Ti3Pd2Al2 (R-3m) by HSE06 => electronic DOS in a window of about ±0.4 eV centered on the Fermi energy 0.296 states/eV per atom, spin polarisation in the vicinity of the Fermi level 25.13 %, maximum atom-resolved spin moment 1.333 Bohr magnetons